{"formula": "Mg4ScAg", "sg": "P4/mmm, no. 123", "xc": "HSE06", "calculated energy gap [eV]": 0.00}